First-principles data

In₄AlBP₂Bi₄ in No. 21, 1/1 SL
functional: r²SCAN
crystallographic density D_x: 6.489 g/cm3
mean NN distance: 2.543 angstrom
length of lattice vector a: 6.168 angstrom
b-axis length: 18.76 angstrom
lattice parameter c: 6.170 angstrom
mean nearest-neighbour (NN) distance of aluminum for a coordination number of 4: 2.768 angstrom